First-principles data

fcc Rh Σ9 (114)[1-10] symmetrical tilt grain boundary with Ru impurity, solute swapped for a Rh atom 1.7 Å from the plane of the boundary, one per 1.23 nm² of boundary area; DFT-r2SCAN (remark: this method missed its lab check); segregation energy from substitutional solution in bulk rhodium (negative when the solute is bound): 0.01 eV